Simulation summary

Calculations on the gas-phase reaction HfI4 + cyclo[OSiH2OSiH2OSiH2OSiH2] → Hf(OSiH2OSiH2OSiH2OSiH2I)I3 (second reactant: a molecular model of a siloxane ring of four Si; surface modeled: silica) with r²SCAN-D4//ωB97X-D3(BJ) (remark: not checked against measurements; another of the model's groups binds in the highest saddle, which may lie too low) yield an activation enthalpy at 298 K (from separated reactants, singlet path) of 54.8 kJ/mol. Calculations on the NH3-assisted Si-O hydrolysis step in aqueous etching of SiO2 (modeled by the Si(OSiH3)F2-OSiH3 cluster) (with 3 extra explicit water molecules and 1 M etchant, via an associative route) with ωB97M-V/C-PCM//B3LYP-D4 (remark: this method missed its lab check) yield a Gibbs energy barrier at 25 °C (largest rise from the reactants or any minimum reached first) of 58.6 kJ/mol and a log10 of the Eyring rate per bond in s⁻¹ (25 °C, 1 mol/L of etchant) of 2.5.